Relaxed structures from a DFT study of interstitial H in amorphous In-Al-Zn oxide (In:Al:Zn = 3:1:2)

They can include metastable forms and reference structures, such as a clean host or a free molecule. Learned potentials proposed many of the starting structures, and made any amorphous part.

A periodic cell (Al11HIn33O88Zn22, charge +1), relaxed in r2SCAN:
155
Lattice="12.4054 0 0 0 12.4054 0 0 0 12.4054" pbc="T T T"
O 5.946 5.086 0.024
O 8.432 9.444 0.004
O 6.896 0.034 0.066
O 1.78 4.465 0.233
O 2.481 7.18 0.182
O 5.331 9.787 0.175
In 3.921 5.744 0.412
In 7.719 1.937 0.536
O 8.247 4.128 0.565
O 3.737 0.289 0.74
In 10.347 4.579 0.67
O 11.731 9.339 0.704
Zn 0.859 2.798 0.889
In 6.723 8.372 0.908
In 9.888 10.329 1.131
O 11.412 2.85 1.239
Zn 10.553 1.133 1.257
In 5.465 11.559 1.278
O 12.019 6.495 1.452
In 3.165 8.927 1.486
In 3.964 2.371 1.559
O 7.694 6.57 1.673
O 4.754 7.529 1.685
O 6.134 2.539 1.839
O 0.895 11.512 1.812
O 4.163 4.425 2.038
O 1.965 1.978 2.221
In 6.768 4.629 2.202
O 8.955 1.885 2.33
O 10.271 11.908 2.445
O 9.935 8.43 2.478
O 4.071 10.543 2.631
In 2.642 12.237 2.609
O 9.976 5.3 2.696
Al 9.082 6.866 2.749
In 12.199 8.377 2.661
O 6.84 11.837 2.846
O 1.819 8.555 2.956
O 6.621 8.949 3.054
Zn 12.018 5.465 3.158
Zn 12.058 11.608 3.302
O 4.226 1.138 3.398
Zn 6.136 1.27 3.378
Al 5.379 7.708 3.353
O 5.65 6.012 3.648
Al 4.196 5.033 3.67
In 8.821 0.324 3.832
Zn 0.954 2.352 3.824
In 9.758 3.372 3.773
O 12.011 3.724 3.934
Al 6.939 10.45 3.954
O 7.782 4.238 4.072
O 2.641 5.649 4.161
O 11.709 9.888 4.168
O 12.261 6.955 4.347
O 0.246 0.638 4.434
O 8.605 10.693 4.432
O 8.766 7.258 4.465
Zn 2.145 7.495 4.531
O 2.416 11.491 4.577
O 4.326 8.203 4.698
In 9.802 9.084 4.736
O 7.21 1.339 4.896
O 4.604 3.831 4.899
O 9.948 1.652 5.009
In 3.993 10.296 4.999
Zn 3.962 1.974 5.101
O 5.974 10.656 5.393
O 2.086 2.452 5.495
Zn 6.483 3.736 5.5
In 8.52 5.697 5.734
O 10.055 4.326 5.822
Zn 11.36 0.769 5.912
Zn 11.992 3.905 5.868
In 2.651 4.609 5.981
Zn 0.05 9.848 5.993
In 1.68 0.213 6.08
Zn 5.243 7.102 6.248
O 1.422 8.429 6.232
O 6.529 5.661 6.383
In 12.149 6.987 6.452
O 10.778 8.562 6.534
O 4.925 1.65 6.769
O 0.742 5.158 6.787
O 3.584 6.338 6.842
O 12.216 11.592 6.77
In 6.991 1.038 6.913
O 11.874 2.369 7.083
O 3.346 10.769 7.106
In 9.697 2.687 7.238
O 7.59 3.186 7.177
O 8.389 9.742 7.217
Zn 6.484 10.164 7.267
O 9.037 0.63 7.416
O 5.179 8.651 7.58
In 2.921 8.693 7.735
O 3.046 3.657 7.811
O 8.854 6.209 7.84
Zn 9.201 8.126 7.858
Zn 1.29 2.654 7.966
O 1.711 0.757 8.063
Al 4.372 2.554 8.164
In 9.361 11.183 8.318
O 6.277 11.961 8.265
In 7.08 5.098 8.395
Zn 4.2 12.019 8.357
O 11.609 6.726 8.564
In 3.868 5.563 8.785
O 5.409 3.817 8.875
Zn 0.766 5.63 8.867
In 0.182 11.944 8.89
O 2.242 6.933 9.033
O 10.066 3.549 9.161
O 5.705 6.507 9.155
O 1.514 9.537 9.194
O 11.13 10.438 9.203
Al 5.648 8.236 9.29
O 4.041 1.361 9.366
Zn 11.52 8.559 9.55
O 1.15 3.892 9.619
O 6.933 9.337 9.726
H 1.765 10.358 9.686
O 11.246 0.905 9.781
In 10.029 5.783 9.809
O 9.531 8.071 9.867
O 4.149 8.685 10.141
O 8.693 11.88 10.172
In 11.809 2.831 10.376
Zn 8.617 3.015 10.353
O 7.989 4.93 10.357
In 6.626 12.311 10.394
O 4.54 11.546 10.486
O 1.397 11.754 10.633
O 6.922 2.138 10.79
O 3.581 4.912 10.759
In 2.055 8.099 10.762
Al 8.133 8.645 10.811
Al 10.052 0.283 10.93
In 5.452 3.618 10.97
In 3.013 0.693 11.111
Al 2.285 3.651 11.136
O 0.027 7.564 11.058
O 11.424 4.688 11.247
Al 4.219 10.026 11.258
O 1.273 2.11 11.418
O 7.108 7.361 11.508
O 9.532 1.789 11.724
O 3.778 2.657 11.838
Al 7.734 5.75 12.039
O 9.556 6.345 12.043
O 2.595 9.857 12.067
In 0.49 10.953 12.308
O 10.877 11.86 12.251
Zn 0.733 6.028 12.361
Zn 10.964 7.622 12.399

A periodic cell (Al11HIn33O88Zn22, charge +1), relaxed in HSE06:
155
Lattice="12.4054 0 0 0 12.4054 0 0 0 12.4054" pbc="T T T"
O 5.949 5.073 0.012
Zn 0.806 6.084 0.04
Zn 10.985 7.602 0.004
O 8.441 9.432 0.008
O 6.865 0.059 0.063
O 1.753 4.459 0.211
O 2.53 7.18 0.168
O 5.35 9.793 0.176
In 3.958 5.748 0.399
In 7.698 1.939 0.543
O 8.243 4.121 0.56
O 3.74 0.301 0.737
In 10.336 4.558 0.653
O 11.743 9.347 0.716
Zn 0.856 2.786 0.868
In 6.732 8.371 0.912
In 9.901 10.32 1.114
Zn 10.522 1.143 1.246
O 11.408 2.848 1.219
In 5.456 11.56 1.27
O 12.028 6.511 1.476
In 3.18 8.934 1.491
In 3.959 2.383 1.556
O 7.688 6.56 1.685
O 4.761 7.539 1.678
O 6.13 2.567 1.842
O 0.917 11.528 1.814
O 4.123 4.435 2.022
O 1.963 1.982 2.217
In 6.788 4.63 2.209
O 8.934 1.876 2.337
O 10.262 11.897 2.426
O 9.944 8.411 2.472
O 4.062 10.55 2.621
In 2.659 12.254 2.608
O 9.974 5.274 2.68
Al 9.094 6.846 2.736
In 12.205 8.377 2.666
O 6.828 11.817 2.83
O 1.821 8.544 2.934
O 6.625 8.935 3.048
Zn 11.993 5.464 3.18
Al 5.379 7.702 3.346
Zn 12.055 11.608 3.285
O 4.236 1.172 3.378
Zn 6.147 1.27 3.369
O 5.637 6.002 3.626
Al 4.178 5.033 3.654
In 8.822 0.299 3.825
Zn 0.947 2.345 3.825
In 9.742 3.357 3.781
O 11.991 3.712 3.939
Al 6.939 10.44 3.943
O 7.777 4.233 4.077
O 2.637 5.649 4.17
O 11.709 9.884 4.158
O 0.247 0.622 4.442
O 12.267 6.961 4.355
O 8.608 10.665 4.409
O 8.794 7.232 4.454
Zn 2.141 7.5 4.524
O 2.505 11.571 4.597
O 4.328 8.209 4.688
In 9.809 9.063 4.697
O 7.213 1.247 4.894
O 4.59 3.841 4.889
O 9.939 1.632 4.991
In 4.009 10.298 5.008
Zn 3.957 1.98 5.097
O 5.985 10.62 5.388
O 2.08 2.457 5.502
Zn 6.455 3.798 5.512
In 8.53 5.7 5.741
O 10.033 4.309 5.819
Zn 11.358 0.781 5.916
Zn 11.975 3.908 5.873
In 2.652 4.611 5.982
Zn 0.012 9.844 6.004
In 1.659 0.216 6.082
O 1.422 8.437 6.246
Zn 5.229 7.11 6.255
O 6.547 5.686 6.386
In 12.165 7 6.455
O 10.77 8.548 6.502
O 4.93 1.662 6.77
O 0.739 5.167 6.775
O 3.593 6.309 6.848
O 12.221 11.594 6.778
In 6.989 1.053 6.908
O 11.858 2.373 7.084
O 3.367 10.748 7.111
In 9.678 2.686 7.233
O 7.574 3.194 7.159
O 8.398 9.759 7.255
Zn 6.492 10.161 7.274
O 9.026 0.645 7.43
O 5.171 8.646 7.593
In 2.916 8.713 7.748
O 3.051 3.661 7.81
O 8.85 6.21 7.838
Zn 1.298 2.653 7.948
Zn 9.213 8.134 7.867
O 1.688 0.75 8.056
Al 4.372 2.557 8.166
In 9.352 11.205 8.333
O 6.286 11.98 8.271
In 7.079 5.106 8.397
Zn 4.216 12.016 8.361
O 11.607 6.734 8.56
In 3.869 5.561 8.787
O 5.411 3.817 8.88
Zn 0.774 5.649 8.863
In 0.175 11.95 8.903
O 2.261 6.948 9.033
O 10.041 3.526 9.139
O 5.7 6.5 9.155
O 1.525 9.543 9.216
O 11.125 10.447 9.188
Al 5.646 8.227 9.296
O 4.026 1.362 9.363
O 1.138 3.899 9.608
Zn 11.523 8.56 9.573
O 6.946 9.301 9.729
H 1.759 10.364 9.709
O 11.249 0.909 9.801
In 10.022 5.774 9.799
O 9.541 8.051 9.882
O 4.159 8.692 10.152
O 8.685 11.896 10.176
In 11.808 2.838 10.342
O 8.005 4.943 10.349
Zn 8.62 3.021 10.373
In 6.625 12.341 10.398
O 4.548 11.554 10.496
O 1.393 11.75 10.648
O 6.913 2.151 10.795
O 3.577 4.909 10.755
In 2.076 8.106 10.762
Al 8.138 8.621 10.822
Al 10.049 0.281 10.939
In 5.437 3.611 10.967
In 3.011 0.699 11.112
Al 2.274 3.655 11.127
O 0.057 7.568 11.073
O 11.342 4.653 11.207
Al 4.233 10.032 11.266
O 1.277 2.111 11.392
O 7.109 7.351 11.529
O 9.505 1.764 11.747
O 3.773 2.662 11.839
Al 7.743 5.743 12.043
O 9.557 6.341 12.074
O 2.612 9.85 12.076
O 10.88 11.841 12.239
In 0.496 10.963 12.326

A periodic cell (Al11HIn33O88Zn22, charge -1), relaxed in r2SCAN:
155
Lattice="12.4054 0 0 0 12.4054 0 0 0 12.4054" pbc="T T T"
O 5.956 5.017 0.005
Zn 0.867 6.164 0.05
Zn 10.989 7.591 0.003
O 8.433 9.442 0.03
In 0.534 10.955 0.013
O 2.611 7.231 0.075
O 6.937 12.371 0.087
O 5.268 9.773 0.162
O 1.794 4.527 0.274
In 3.961 5.713 0.4
In 7.776 1.861 0.548
O 8.272 4.054 0.585
In 10.362 4.487 0.68
O 11.746 9.322 0.731
O 3.739 0.28 0.783
In 6.71 8.368 0.849
Zn 0.868 2.841 0.929
In 9.899 10.298 1.164
Zn 10.602 1.066 1.324
In 5.465 11.547 1.295
O 11.433 2.802 1.365
O 12.088 6.517 1.512
In 3.266 8.898 1.462
In 3.974 2.345 1.6
O 7.685 6.5 1.562
O 4.831 7.458 1.666
O 6.15 2.447 1.799
O 0.912 11.435 1.947
O 4.178 4.388 2.041
In 6.777 4.525 2.166
O 1.964 1.972 2.255
O 8.995 1.779 2.359
O 9.969 8.357 2.477
O 10.307 11.811 2.544
O 4.07 10.515 2.644
O 10.017 5.279 2.687
Al 9.048 6.793 2.66
In 12.259 8.373 2.69
In 2.666 12.236 2.674
O 6.85 11.812 2.83
O 1.891 8.482 2.897
O 6.66 8.957 2.947
Zn 12.054 5.482 3.207
Al 5.568 7.592 3.309
O 4.282 1.149 3.416
Zn 6.213 1.271 3.4
Zn 12.072 11.566 3.43
O 5.742 5.882 3.583
Al 4.241 4.984 3.678
In 9.768 3.357 3.799
In 8.882 0.261 3.921
Zn 0.96 2.331 3.879
Al 6.888 10.431 3.933
O 12.037 3.742 3.994
O 7.773 4.037 3.958
O 2.672 5.582 4.138
O 8.457 7.207 4.256
O 11.696 9.795 4.279
O 12.401 6.981 4.404
O 0.291 0.62 4.483
Zn 2.286 7.438 4.497
O 8.559 10.616 4.464
O 4.522 8.066 4.62
In 9.712 8.96 4.644
O 2.498 11.555 4.635
O 7.234 1.097 4.946
O 4.675 3.818 4.931
In 3.881 10.096 5.002
O 10.012 1.643 5.077
Zn 4.038 1.968 5.122
O 5.88 10.559 5.348
O 2.146 2.433 5.509
Zn 6.576 4.019 5.479
O 10.028 4.394 5.822
Zn 11.984 3.995 5.916
In 8.751 6.022 5.911
O 2.206 8.894 5.857
Zn 0.443 9.873 5.87
Zn 11.508 0.798 6.003
In 2.647 4.568 5.985
In 1.86 0.2 6.243
Zn 5.258 7.16 6.268
O 10.074 7.744 6.298
O 6.694 5.823 6.394
In 12.05 7.062 6.495
O 0.753 5.266 6.778
O 3.72 6.163 6.799
O 12.398 11.556 6.788
O 4.876 1.619 6.851
In 6.972 1.126 6.963
O 11.894 2.446 7.104
O 7.56 3.229 7.145
H 0.019 8.743 7.083
In 9.679 2.714 7.199
Zn 6.491 10.247 7.197
O 3.346 11.044 7.23
O 8.395 9.795 7.303
O 9.007 0.697 7.485
O 5.153 8.753 7.564
O 2.993 3.659 7.851
In 2.893 9.018 7.874
Zn 1.264 2.658 8.048
Zn 9.071 8.151 8.029
O 8.821 6.177 8.09
O 1.707 0.798 8.22
Al 4.345 2.612 8.192
In 9.403 11.263 8.34
O 6.315 11.996 8.298
In 7.058 5.124 8.438
Zn 4.263 12.177 8.457
O 11.577 6.686 8.632
In 3.856 5.623 8.792
O 5.408 3.866 8.872
Zn 0.8 5.684 8.86
O 2.266 7.017 8.985
In 0.4 11.652 8.986
O 10.046 3.485 9.138
O 5.688 6.593 9.151
O 1.295 9.57 9.162
O 11.092 10.408 9.181
Al 5.623 8.324 9.259
O 4.093 1.504 9.489
Zn 11.631 8.555 9.478
O 1.118 3.951 9.651
O 11.333 0.777 9.783
O 6.928 9.363 9.783
In 10.04 5.736 9.878
O 9.578 8.107 9.95
O 4.099 8.845 10.046
O 8.742 11.854 10.232
In 11.803 2.741 10.324
Zn 8.626 2.982 10.363
O 7.967 4.871 10.418
In 6.683 12.271 10.421
O 4.56 11.637 10.54
O 3.582 4.903 10.743
In 1.998 8.24 10.702
O 6.936 2.084 10.802
Al 8.152 8.652 10.832
O 1.373 11.904 10.845
Al 10.125 0.252 10.952
In 5.437 3.537 10.96
O 0.059 7.505 11.101
In 2.993 0.764 11.168
Al 2.247 3.711 11.156
O 11.342 4.545 11.252
Al 4.161 10.113 11.252
O 1.249 2.195 11.463
O 7.144 7.336 11.49
O 9.583 1.772 11.716
O 3.748 2.698 11.912
Al 7.742 5.72 12.075
O 9.592 6.301 12.082
O 2.578 9.888 12.1
O 10.882 11.864 12.346

A periodic cell (Al11HIn33O88Zn22, charge -1), relaxed in HSE06:
155
Lattice="12.4054 0 0 0 12.4054 0 0 0 12.4054" pbc="T T T"
Zn 11.009 7.573 0.024
O 8.438 9.436 0.036
In 0.539 10.961 0.034
Zn 0.907 6.195 0.087
O 2.642 7.23 0.056
O 6.91 12.389 0.087
O 5.28 9.777 0.164
O 1.782 4.527 0.251
In 3.972 5.708 0.385
In 7.755 1.858 0.557
O 8.263 4.047 0.573
In 10.345 4.461 0.663
O 3.742 0.29 0.788
O 11.76 9.333 0.755
Zn 0.873 2.836 0.915
In 6.714 8.367 0.852
In 9.912 10.289 1.153
Zn 10.576 1.071 1.311
O 11.431 2.797 1.332
In 5.453 11.546 1.289
O 12.098 6.526 1.523
In 3.268 8.896 1.457
In 3.973 2.359 1.599
O 7.682 6.49 1.567
O 4.832 7.465 1.656
O 6.147 2.469 1.796
O 4.147 4.401 2.029
O 0.933 11.458 1.952
In 6.787 4.526 2.161
O 1.965 1.982 2.258
O 8.98 1.767 2.363
O 9.973 8.338 2.464
O 10.299 11.8 2.533
Al 9.059 6.772 2.646
O 4.054 10.512 2.633
O 10.012 5.25 2.664
In 12.264 8.36 2.701
In 2.681 12.26 2.674
O 6.828 11.794 2.823
O 1.891 8.466 2.878
O 6.664 8.939 2.946
Zn 12.025 5.473 3.217
Al 5.562 7.584 3.295
O 4.29 1.191 3.402
Zn 6.218 1.269 3.397
Zn 12.069 11.563 3.416
O 5.735 5.875 3.562
Al 4.232 4.983 3.668
In 9.749 3.344 3.809
In 8.882 0.243 3.917
Zn 0.96 2.316 3.894
O 7.76 4.01 3.943
Al 6.892 10.418 3.926
O 12.013 3.721 3.99
O 2.677 5.593 4.151
O 8.497 7.175 4.251
O 11.694 9.785 4.271
O 12.358 6.977 4.408
O 8.566 10.591 4.441
O 0.313 0.589 4.503
Zn 2.333 7.461 4.49
O 4.519 8.062 4.606
In 9.718 8.938 4.615
O 2.621 11.651 4.651
O 7.231 1.038 4.947
O 4.668 3.829 4.925
In 3.897 10.105 4.977
O 10.008 1.624 5.061
Zn 4.017 1.98 5.127
O 5.889 10.523 5.343
O 2.132 2.461 5.53
Zn 6.568 4.045 5.471
O 10.007 4.389 5.822
O 2.226 8.935 5.846
Zn 11.969 3.988 5.911
In 8.763 6.033 5.93
Zn 0.417 9.852 5.881
Zn 11.516 0.804 6.004
In 2.65 4.58 5.988
In 1.859 0.159 6.268
Zn 5.25 7.163 6.274
O 10.07 7.763 6.299
O 6.709 5.836 6.394
In 12.031 7.049 6.494
O 0.742 5.267 6.765
O 3.724 6.157 6.807
O 0.001 11.538 6.797
O 4.885 1.637 6.855
In 6.975 1.138 6.956
O 11.873 2.447 7.104
O 7.557 3.229 7.135
H 0.068 8.693 7.103
In 9.669 2.714 7.204
Zn 6.493 10.253 7.206
O 8.395 9.821 7.332
O 3.348 11.057 7.253
O 9.004 0.705 7.49
O 5.143 8.757 7.573
O 3.004 3.674 7.853
In 2.897 9.049 7.869
Zn 1.277 2.659 8.014
Zn 9.066 8.168 8.041
O 8.81 6.185 8.094
O 1.674 0.794 8.215
Al 4.349 2.622 8.197
O 6.322 12.021 8.308
In 7.054 5.13 8.437
In 9.398 11.282 8.356
Zn 4.279 12.189 8.468
O 11.564 6.68 8.637
In 3.855 5.627 8.795
O 5.417 3.866 8.882
Zn 0.8 5.693 8.852
O 2.274 7.018 8.991
In 0.396 11.651 9.004
O 10.031 3.469 9.132
O 5.681 6.591 9.143
O 1.313 9.578 9.159
O 11.09 10.418 9.173
Al 5.618 8.319 9.261
O 4.069 1.513 9.487
Zn 11.621 8.554 9.502
O 1.108 3.947 9.637
O 11.333 0.787 9.809
O 6.936 9.33 9.781
In 10.028 5.733 9.875
O 9.579 8.104 9.961
O 4.105 8.855 10.051
O 8.734 11.87 10.236
In 11.808 2.749 10.302
Zn 8.629 2.989 10.386
O 7.977 4.884 10.411
In 6.683 12.305 10.428
O 4.567 11.648 10.554
O 3.582 4.893 10.735
In 2.01 8.248 10.692
O 6.925 2.096 10.81
Al 8.153 8.637 10.842
O 1.374 11.896 10.864
Al 10.12 0.253 10.964
In 5.426 3.534 10.961
Al 2.242 3.71 11.143
O 0.078 7.529 11.114
In 2.988 0.768 11.175
O 11.295 4.521 11.229
Al 4.171 10.119 11.257
O 1.256 2.195 11.445
O 7.144 7.331 11.507
O 9.554 1.75 11.743
O 3.749 2.697 11.914
Al 7.747 5.715 12.075
O 9.595 6.293 12.094
O 2.589 9.879 12.103
O 10.882 11.85 12.341
O 5.952 5.011 12.401

A periodic cell (Al11HIn33O88Zn22, charge +1), relaxed in r2SCAN:
155
Lattice="12.4054 0 0 0 12.4054 0 0 0 12.4054" pbc="T T T"
O 5.948 5.06 0.004
O 2.554 7.266 0.033
O 6.976 0.004 0.114
O 5.325 9.814 0.185
O 1.747 4.545 0.253
In 3.929 5.765 0.382
In 7.75 1.941 0.536
O 8.253 4.124 0.555
In 10.358 4.588 0.625
O 11.697 9.366 0.699
O 3.757 0.297 0.812
Zn 0.829 2.873 0.948
In 6.718 8.378 0.889
In 9.849 10.351 1.126
Zn 10.558 1.127 1.265
O 11.378 2.875 1.324
In 5.482 11.573 1.297
O 12.027 6.539 1.413
In 3.181 8.914 1.428
In 3.954 2.387 1.629
O 7.683 6.576 1.663
O 4.767 7.52 1.676
O 6.136 2.529 1.848
O 0.88 11.507 1.89
O 4.161 4.45 2.037
O 1.95 1.993 2.25
In 6.776 4.624 2.182
O 8.952 1.872 2.335
O 9.908 8.451 2.472
O 10.251 11.893 2.484
In 12.172 8.413 2.63
O 4.058 10.527 2.633
O 9.987 5.316 2.663
Al 9.078 6.871 2.727
In 2.629 12.244 2.653
O 1.811 8.529 2.881
O 6.823 11.842 2.888
Zn 12.017 5.467 3.092
O 6.62 8.959 3.054
Al 5.411 7.681 3.338
Zn 6.135 1.278 3.391
Zn 12.029 11.622 3.359
O 4.217 1.132 3.459
O 5.679 5.988 3.637
In 9.805 3.377 3.733
Al 4.217 5.025 3.679
In 8.817 0.337 3.864
Zn 0.959 2.35 3.863
O 12.046 3.752 3.932
Al 6.927 10.449 3.985
O 7.81 4.231 4.052
O 2.661 5.626 4.182
O 11.698 9.876 4.178
O 12.253 6.946 4.301
O 8.757 7.256 4.445
Zn 2.017 7.427 4.432
O 0.262 0.638 4.483
O 8.581 10.707 4.487
O 2.402 11.44 4.624
O 4.355 8.155 4.687
In 9.784 9.087 4.716
In 3.984 10.223 4.846
O 7.195 1.365 4.924
O 4.62 3.824 4.917
O 9.985 1.663 5.003
Zn 3.989 1.969 5.165
O 5.916 10.635 5.403
O 2.108 2.449 5.526
Zn 6.513 3.715 5.473
In 8.505 5.688 5.706
O 10.078 4.355 5.794
Zn 12.014 3.904 5.863
Zn 11.371 0.751 5.978
In 2.645 4.608 5.997
Zn 0.042 9.832 6.006
In 1.702 0.236 6.118
O 1.383 8.371 6.12
Zn 5.257 7.128 6.261
O 6.512 5.67 6.369
In 12.068 6.947 6.412
O 10.742 8.545 6.523
O 0.744 5.183 6.782
O 12.252 11.562 6.805
In 7.014 1.064 6.948
O 4.913 1.633 6.859
O 3.571 6.373 6.895
O 11.895 2.385 7.074
In 9.708 2.701 7.19
O 7.591 3.199 7.161
O 3.355 11.099 7.187
O 8.371 9.78 7.253
Zn 6.464 10.203 7.288
O 9.07 0.629 7.382
O 5.064 8.716 7.562
In 2.805 8.314 7.665
O 3.049 3.701 7.824
O 8.842 6.21 7.804
Zn 9.143 8.133 7.844
H 2.71 10.697 7.816
Zn 1.286 2.616 8.022
O 1.728 0.746 8.117
Al 4.372 2.617 8.203
In 9.458 11.203 8.297
O 6.311 11.999 8.304
In 7.071 5.134 8.389
O 11.582 6.682 8.547
Zn 4.298 12.239 8.474
O 5.433 3.856 8.901
In 3.873 5.546 8.854
Zn 0.721 5.584 8.898
O 1.639 9.633 8.869
In 0.396 11.675 8.955
O 10.04 3.503 9.116
O 5.686 6.569 9.103
O 2.206 6.845 9.147
O 11.152 10.369 9.215
Al 5.581 8.296 9.267
O 4.025 1.528 9.496
Zn 11.471 8.498 9.497
O 1.14 3.855 9.63
O 11.332 0.791 9.747
O 6.892 9.364 9.723
In 10.009 5.74 9.784
O 9.485 8.038 9.84
O 4.143 8.727 10.184
O 8.753 11.857 10.163
Zn 8.604 3 10.324
O 7.995 4.93 10.337
In 11.788 2.747 10.35
In 6.708 12.255 10.444
O 4.582 11.631 10.53
In 1.996 8.366 10.631
O 6.927 2.106 10.811
O 3.589 4.851 10.786
Al 8.104 8.639 10.785
O 1.376 11.866 10.79
Al 10.11 0.278 10.909
In 5.409 3.531 10.999
O 0.039 7.647 11.034
In 2.987 0.732 11.205
Al 2.236 3.666 11.184
O 11.357 4.625 11.178
Al 4.219 10.092 11.259
O 1.22 2.162 11.506
O 7.092 7.354 11.497
O 9.573 1.804 11.675
O 3.727 2.667 11.941
Al 7.725 5.742 12.018
O 9.553 6.353 12.036
O 2.6 9.946 12.083
O 10.858 11.9 12.305
Zn 0.846 6.204 12.37
Zn 10.952 7.643 12.357
O 8.419 9.444 12.382
In 0.474 10.996 12.379

A periodic cell (Al11HIn33O88Zn22, charge +1), relaxed in HSE06:
155
Lattice="12.4054 0 0 0 12.4054 0 0 0 12.4054" pbc="T T T"
O 5.948 5.051 0.003
O 2.581 7.257 0.028
O 6.943 0.037 0.107
O 1.733 4.539 0.224
O 5.347 9.816 0.178
In 3.945 5.757 0.369
In 7.732 1.941 0.552
O 8.248 4.115 0.551
In 10.346 4.557 0.611
O 11.714 9.377 0.715
O 3.756 0.309 0.811
Zn 0.844 2.862 0.93
In 6.729 8.378 0.883
In 9.867 10.342 1.112
Zn 10.539 1.134 1.258
O 11.387 2.868 1.284
In 5.472 11.573 1.274
O 12.042 6.549 1.431
In 3.185 8.897 1.421
In 3.957 2.392 1.623
O 7.682 6.565 1.67
O 4.776 7.52 1.658
O 6.137 2.553 1.862
O 0.901 11.531 1.892
O 4.102 4.45 2.019
In 6.801 4.619 2.19
O 8.945 1.863 2.347
O 1.956 2.002 2.257
O 9.924 8.424 2.461
O 10.254 11.882 2.471
O 9.984 5.282 2.648
In 12.184 8.403 2.631
O 4.043 10.524 2.593
Al 9.092 6.846 2.711
In 2.642 12.269 2.654
O 1.818 8.527 2.873
O 6.806 11.812 2.86
O 6.628 8.938 3.037
Zn 11.993 5.456 3.108
Al 5.428 7.652 3.312
O 4.228 1.163 3.446
Zn 6.148 1.263 3.393
Zn 12.037 11.617 3.352
O 5.669 5.956 3.598
Al 4.19 5.021 3.655
In 9.784 3.357 3.757
In 8.835 0.307 3.864
Zn 0.965 2.336 3.885
O 12.025 3.727 3.931
Al 6.94 10.432 3.96
O 7.803 4.223 4.066
O 2.653 5.63 4.189
O 11.702 9.864 4.167
O 12.251 6.942 4.309
O 8.781 7.227 4.429
Zn 1.995 7.425 4.431
O 0.307 0.603 4.502
O 8.594 10.67 4.452
O 2.514 11.493 4.639
O 4.376 8.138 4.654
In 9.797 9.058 4.673
In 4.022 10.194 4.749
O 7.215 1.24 4.921
O 4.594 3.845 4.913
O 9.994 1.633 4.996
Zn 3.971 1.984 5.162
O 5.923 10.588 5.375
Zn 6.469 3.809 5.494
O 2.099 2.462 5.56
In 8.518 5.693 5.715
O 10.056 4.337 5.795
Zn 11.997 3.911 5.861
Zn 11.413 0.776 5.978
In 2.649 4.626 6.002
Zn 0 9.823 6.02
O 1.374 8.37 6.135
In 1.723 0.18 6.155
Zn 5.239 7.15 6.268
O 6.525 5.71 6.369
In 12.079 6.957 6.419
O 10.729 8.529 6.492
O 0.74 5.189 6.769
O 12.271 11.557 6.813
In 7.008 1.092 6.942
O 4.923 1.666 6.852
O 3.561 6.388 6.904
O 11.87 2.402 7.079
O 7.578 3.221 7.134
In 9.693 2.7 7.198
O 8.371 9.804 7.28
Zn 6.462 10.213 7.277
O 3.295 11.1 7.265
O 9.042 0.661 7.424
O 5.048 8.728 7.569
In 2.792 8.329 7.677
O 3.067 3.726 7.825
O 8.832 6.218 7.801
Zn 9.151 8.151 7.854
H 2.671 10.705 7.912
Zn 1.297 2.632 7.98
O 1.68 0.759 8.125
Al 4.378 2.628 8.206
In 9.424 11.231 8.319
O 6.311 12.022 8.305
In 7.07 5.149 8.392
O 11.579 6.69 8.544
Zn 4.305 12.232 8.49
O 5.442 3.863 8.908
Zn 0.727 5.6 8.893
In 3.875 5.554 8.855
O 1.615 9.607 8.895
In 0.368 11.7 8.976
O 10.024 3.499 9.11
O 5.679 6.572 9.091
O 2.219 6.848 9.155
O 11.132 10.391 9.195
Al 5.579 8.298 9.263
O 4.012 1.529 9.484
Zn 11.481 8.516 9.516
O 1.134 3.859 9.615
O 6.908 9.328 9.719
O 11.323 0.812 9.779
In 10.005 5.742 9.777
O 9.498 8.025 9.852
O 4.149 8.738 10.185
O 8.736 11.878 10.178
In 11.8 2.763 10.325
O 8.004 4.946 10.332
Zn 8.611 3.013 10.351
In 6.7 12.308 10.444
O 4.589 11.642 10.548
In 2.009 8.364 10.639
O 6.919 2.126 10.815
O 3.594 4.848 10.78
Al 8.111 8.619 10.79
O 1.376 11.856 10.802
Al 10.098 0.285 10.925
In 5.406 3.538 10.999
O 0.054 7.66 11.046
In 2.982 0.739 11.202
Al 2.238 3.665 11.168
O 11.315 4.607 11.157
Al 4.23 10.096 11.264
O 1.236 2.16 11.48
O 7.1 7.345 11.512
O 9.54 1.787 11.708
O 3.736 2.667 11.936
Al 7.733 5.738 12.025
O 9.557 6.339 12.061
O 2.615 9.932 12.088
O 10.86 11.887 12.298
Zn 0.873 6.219 12.403
Zn 10.97 7.625 12.374
O 8.435 9.432 12.385
In 0.48 11.007 12.397
